Calculated properties

cubic gallium phosphide, substitutional ruthenium impurity at the gallium site (Ru_Ga), charge state +1, free-carrier scattering neglected, defect concentration 1 × 10²⁰ cm⁻³, T = 300 K, RTA by PBEsol (partly with r2SCAN force constants) + T-matrix and Boltzmann transport (remark: the same calculation in r2SCAN missed its lab check on dopants that give free carriers; the defect's scattering is probably a little low; from a small supercell, whose images affect the defect strongly) -> frequency up to which the spectral thermal conductivity integrates to 50% of κ_lat 1.8 THz, phonon mean free path at 50% cumulative thermal conductivity 680 nm
monoclinic zirconia, substitutional gallium impurity at the zirconium site complexed with a substitutional titanium impurity at the zirconium site (Ga_Zr–Ti_Zr), charge 0, spin 1/2, about C1 symmetry, nucleus: Ga with 4 O at 1.90 to 1.99 Å, part of the defect, 2.61 Å from the atom with the most spin by PBEsol on HSE06 geometries (remark: a lower, rearranged state exists; the isotropic part lacks core polarization) -> ⁶⁹Ga isotropic hyperfine coupling -26.9 MHz, ⁶⁹Ga anisotropic hyperfine parameter b (A∥ = a + 2b) 0.47 MHz
cubic yttrium oxide in Ia-3, oxygen self-interstitial (O_i), overall spin moment 0 μB when the defect charge is +2, 1 μB when it is +1 by HISS (remark: one vibration describes it poorly; from an extrapolated curve; such values missed their lab check) -> Huang-Rhys parameter for charge state +2, from the relaxed geometry of charge state +1 38
clean GaN(10-10) slab, surface Ga atom (bonded to 3 N, and to N of the adsorbate; 0.1 Å below the adsorbate-free surface's top heavy atom) beside intact adsorbed HNMe2, surface concentration Γ = 1.01 nm⁻² by r2SCAN ΔSCF on r2SCAN+rVV10 geometries (remark: its lab check passed, but had no case like this; its calibration, in a metal, may not carry over) -> BE(Ga 2p3/2) relative to E_vac of the surface prior to adsorption (single-line experimental calibration) 1121.79 eV
antipolar orthorhombic (Pbca) HfO2 doped with 6.25 cat.% La, charge-compensated by oxygen vacancies on 1.56% of the O sites, film constrained in plane to the (001) net of the polar phase, biaxially strained by -3%, own lowest-energy orientation, alloy modeled by one Hf30La2O63 SQS by HSE06 on r2SCAN+rVV10 geometries (remark: not checked against measurements) -> ΔE vs. polar Pca21 film -84.3 meV per formula unit
cubic copper in Fm-3m, osmium diffusing by the vacancy mechanism, substituting for Cu, as a complex with a vacant Cu site by r²SCAN (remark: not checked against measurements) -> activation energy for migration in three dimensions 1.57 eV, E_saddle,max (solute hops) − E_min (solute–vacancy pair) 1.57 eV, vacancy–solute binding energy, positive for attraction 0.04 eV
first transition state in the aqueous cleavage of the Si-Br bond of Si(SiH3)3-Br (a cluster model of silicon after a halogen's etch) by acid hydrolysis with H3O⁺, 6 further explicit waters, etchant at 1 mol/L, associative path; at this point: Si-O forms and 2 H transfers by B3LYP-D4/C-PCM -> length of the Si–Br bond to the leaving group 2.335 angstrom, imaginary frequency (absolute value) 454 cm-1, Si-O distance (forming bond) 2.958 angstrom, angle θ between the incipient bond and the bond to the leaving group (LG) 177 °
HfF4(-111), reaction HfCl2* + 2 F* → Hf vacancy + HfF2Cl2(g) at a top Hf atom (originally bonded to 6 F), 1.78 nm² cell by rev-vdW-DF2//r2SCAN+rVV10 (remark: not checked against measurements) -> desorption energy of the etching product 2.30 eV
ordered Hf0.5Zr0.5O2 in Pc, substitutional aluminum impurity at the hafnium site (Al_Hf), overall spin moment 1 μB when the defect charge is 0, 0 μB when it is -1 by HISS (remark: the same atoms are lower as another defect; such values missed their lab check) -> structural relaxation energy of the q = 0 state from the atomic positions of the q = -1 state 1.57 eV, Huang-Rhys parameter for charge state 0, from the relaxed geometry of charge state -1 44, effective vibrational energy ħΩ of the charge 0 state along the 0/-1 configuration coordinate 31 meV, structural relaxation energy of the q = -1 state from the atomic positions of the q = 0 state 1.63 eV, Huang-Rhys parameter for charge state -1, from the relaxed geometry of charge state 0 42, effective vibrational energy ħΩ of the charge -1 state along the 0/-1 configuration coordinate 34 meV
SiO2 on InGaZnO4 (both amorphous), Si atom (bonded to 3 O at 1.58 to 1.69 Å and 1 F at 1.61 Å; bonded to the added F; 0.3 Å into the amorphous SiO2 from the interface) at an O vacancy with added H and F (charge +2; 0.3 Å into the amorphous InGaZnO4 from the interface) in a stack by PBEsol ΔSCF on HSE06 geometries (remark: atoms' shifts narrowly missed their lab check; one small model of the interface; includes a wider rearrangement of the stack; the frozen core made Si's shifts 12% too large in test molecules) -> Si 2p chemical shift relative to the same atom in the absence of the defect 1.39 eV, Si 2p ΔBE, initial-state part (with defect minus without, same atom) 1.15 eV, final-state component of the Si 2p CLS vs. the same atom in the defect-free cell 0.24 eV
amorphous indium gallium zinc oxide with an atomic ratio of In:Ga:Zn = 5:1:3, O atom (bonded to 3 In; 3.31 Å from the defect) at an O vacancy with one H 2.5 Å away (charge -1; as H on metal; the missing O was bonded to 3 In and 1 Zn; the metals nearest to the vacant site are In at 1.6 Å, In at 1.8 Å, Zn at 2.7 Å, In at 2.7 Å and In at 3.3 Å) by LAK on r2SCAN geometries (remark: such values missed their lab check; a learned potential made the glass; metals trap two of the electrons, and in HSE06 such forms are almost never as stable as charge +1) -> ¹⁷O QCC (C_Q) 4.06 MHz
B3 aluminum arsenide, substitutional beryllium impurity at the aluminum site complexed with a substitutional tellurium impurity at the arsenic site (Be_Al–Te_As), charge 0, atom: Be with 3 As at 2.27 Å and 1 Te at 2.54 Å, part of the defect by PBEsol ΔSCF on r2SCAN geometries (remark: such values missed their lab check, which had only other elements; one k-point can split like atoms by about 0.3 eV) -> Be 1s core-level binding energy shift relative to substitutional Be on the Al site in charge state -1 0.53 eV
V_O–N pair near the monoclinic HfO2(001)/amorphous SiO2 heterointerface, 2.5 Å from interface 1 in m-HfO2 by HSE (remark: one site in one model; not checked against measurements) -> detachment energy of nitrogen as a free atom, with the charge state staying at +2 2.13 eV, detachment energy of nitrogen as a free atom, with the charge state staying at +1 3.85 eV, detachment energy of nitrogen as a free atom, with the charge state staying at 0 5.43 eV, detachment energy of nitrogen as a free atom, with the charge state staying at -1 9.08 eV, binding energy (positive if bound) relative to a free N atom (Fermi level at mid-gap of monoclinic HfO2) 5.46 eV, binding energy (positive if bound) relative to a free N atom (Fermi level at the CBM of monoclinic HfO2) 8.90 eV
beta-gallium oxide in C2/m, substitutional carbon impurity at the oxygen site complexed with a substitutional silicon impurity at the gallium site (C_O–Si_Ga), charge -1, at a 4-fold site of O and a 4-fold site of Ga, Cs symmetry, local vibrational mode: the highest of 2, shared by the defect's C and Si by PBEsol at r2SCAN's lattice (remark: its lab check passed, but had no case like this) -> harm. freq. 986 cm-1
bond cleavage in adsorbed CH3CH2CH2C yielding CH3CH2CHC* + H* on the Mo/Si termination of tetragonal MoSi2(110) by harmonic transition-state theory on optB88-vdW//rev-vdW-DF2 (remark: the same calculation in rev-vdW-DF2 missed its lab check on barriers) -> log10(k_f/s⁻¹) at 200 °C 7.4, log10(k_f/s⁻¹) at 300 °C 8.5, log10(k_f/s⁻¹) at 400 °C 9.3, log10 of the reverse rate constant in s⁻¹ at 300 °C, per site at unit coverages 10.0
hexagonal tungsten disulfide in P63/mmc, 2H, uniaxial tensile stress along [2-1-10] by r2SCAN+rVV10 -> transverse strain along [0001] at 15% tensile strain -2.6 %
zinc-blende ZnS in F-43m, Sc on Zn's site by r²SCAN -> Bader charge of the Sc atom in charge state +1 1.85 e
F-43m CdTe containing 2.3×10²⁰ cm⁻³ of Al_Cd defects (1.56% of Cd sites), ordered array of charge-neutral dopants, undoped lattice constants from r2SCAN+rVV10 by r²SCAN (remark: the same calculation in HSE06 missed its lab check) -> spin–orbit coupling (SOC) correction to the optical mass for rigid-band filling of the pure host to the same electron density 1 %
hydroxylated (0001) surface of α-Al2O3 with a bridging OH density of 15.3 nm⁻², reaction O-H* + (O)2MoCl3* → (O)3MoCl2* + HCl (later ligand exchange; following O-H* + MoCl5 → O-MoCl4* + HCl and then O-H* + O-MoCl4* → (O)2MoCl3* + HCl; the grafted Mo is bonded to two O and one OH of the surface), 1.37 nm² supercell by r2SCAN+rVV10 (remark: not checked against measurements) -> ΔE to the non-interacting products (reaction energy) 1.11 eV, reaction energy to the separated products at the best site found 1.03 eV, ΔE_rxn (adsorbed products, before desorption) 0.58 eV, energy of desorption of the gaseous product 0.53 eV
Hf2Si2O5N2 glass, one H2 molecule, at one cell's bottleneck, in a ring of 1 Hf, 5 Si, 4 N and 2 O atoms, centred 1.98 Å from the nearest atom of the undisturbed glass, closest contact H to O 2.15 Å by transition-state theory on r2SCAN+rVV10 (remark: not checked against measurements; a learned potential made the glass; uncertain by an order of magnitude or more; a real film may be far more permeable) -> log₁₀ gas permeability in mol·m/(m²·s·Pa), that cell, dilute limit, 25 °C -30.1, log₁₀ gas permeability in mol·m/(m²·s·Pa), that cell, dilute limit, 200 °C -23.8, log₁₀ gas permeability in mol·m/(m²·s·Pa), that cell, dilute limit, 400 °C -20.6, log₁₀ gas permeability in mol·m/(m²·s·Pa), that cell, dilute limit, 900 °C -17.3
perovskite BaZrO3 supercell of 8 formula units with 1 Zr replaced by In and 1 H added interstitially, min-energy config. found, stress = 0, SG Pm by HSE06 on r2SCAN+rVV10 geometries (remark: not checked against measurements) -> computed band-gap energy 4.71 eV
H2PO4⁻-mediated Si–O bond scission in [Si(OH)3–OB(OH)3]⁻ (borosilicate glass cluster model) in water, microsolvated by 3 extra waters, 1 mol/L etchant, associative route by ωB97M-V/C-PCM//B3LYP-D4 (remark: this method missed its lab check; continuum solvation is poor at so high a charge) -> Gibbs free energy of association of the separated reactants into the reactant complex at 25 °C -15.6 kJ mol⁻¹, relative Gibbs energy of TS1 (Si-O bond forming and H transfer, 25 °C, separated reactants taken as zero) 43.7 kJ mol⁻¹, Gibbs free energy change for forming the intermediate adduct from the separated reactants at 25 °C 22.7 kJ mol⁻¹, Gibbs free energy of TS2 (Si–O bond cleavage) relative to the separated reactants at 25 °C 21.5 kJ mol⁻¹, ΔG of the product complex vs. separated reactants (25 °C) -1.0 kJ mol⁻¹
cubic ordered Ga0.25Al0.75P in P-43m, gold in an interstitial position (Au_i), chemically ordered alloy by r2SCAN with HSE06 band edges (remark: a lower state may be missing; a charge may not be stable; such peaks were too low in GaN) -> PL peak position for radiative hole capture by the 0 charge state 1.03 eV
monoclinic hafnium oxide, substitutional indium impurity at the hafnium site complexed with a substitutional tin impurity at the hafnium site (In_Hf–Sn_Hf), charge 0, spin 1/2, about C1 symmetry, nucleus: In with 7 O at 2.10 to 2.38 Å, part of the defect, 2.22 Å from the atom with the most spin by HSE (remark: a lower, rearranged state exists; the isotropic part lacks core polarization) -> smallest-magnitude principal value of the ¹¹⁵In hyperfine tensor -61.0 MHz, indium-115 hyperfine tensor eigenvalue with the second-largest absolute value -61.8 MHz, largest-magnitude principal value of the ¹¹⁵In hyperfine tensor -66.4 MHz